Simulation summary

With r2SCAN+rVV10 with HSE06 band edges, we obtain for the Re_W defect in 3R-WS2 (in the growth that favours it most) a defect formation energy ΔH_D,q (q = +1, E_F = E_V) of 0.04 eV, a defect formation energy ΔH_D,q (q = 0, E_F = E_V) of 1.12 eV and a defect formation energy ΔH_D,q (q = -1, E_F = E_V) of 2.51 eV.
With DFT-HSE06, we obtain for the (001) surface plane of příbramite (CuSbSe2) (Pnma, No. 62) (CuSe-terminated, with Se beneath, from the bulk band edges) an IP of 5.9 eV. As measured, CuSbSe2 (Pnma) has an ionisation energy of 4.88 eV (hydrazine solution-processed film).
With DFT-r2SCAN, we obtain for the dilute limit of Ag doping in Ga2Ti7O6 (C2/m, No. 12) (remark: it replaces Ga) an enthalpy of solution at saturation of 1.07 eV and a solute relaxation volume of 3.3 Å³ per solute atom.
With DFT-r2SCAN, we obtain for a (101)-oriented Mn3Co4Ga surface (I4/mmm, No. 139) (terminated by a half-occupied layer of Ga, with Co beneath) a site-projected magnetic moment of the outermost Mn atoms of 3.57 Bohr magnetons.
Calculations on a (001)-oriented Ti2V3C4 surface (C2/m, No. 12) (Ti-terminated, with C beneath) with DFT-r2SCAN yield a surface energy per unit area of 2.4 J/m2.
With r2SCAN with HSE06 band edges, we obtain for the O_N defect in Mg2GaSbN4 (Pmn2_1, No. 31) (site 2a at 0 0.34 0.13) (remark: further charges may be stable) an unpaired electron number in the q = +1 state of 0.00 and an unpaired electron number in the q = 0 state of 1.
Calculations on a (110)-oriented Lu2CdS4 thiospinel surface (terminated by a half-occupied layer of Lu, with S beneath) with DFT-r2SCAN yield a vertical relaxation of surface lutetium (negative towards the centre of the slab) of -0.19 Å.
With r2SCAN+rVV10, we obtain for a random alloy of Pb0.933Cd0.067S (Fm-3m) a cell volume per atom of 26 Å³ per atom.